Simulation summary

Within DFT (PBEsol), CuCdSi in Fmmm is found to have a heat of formation of 0.17 eV atom⁻¹.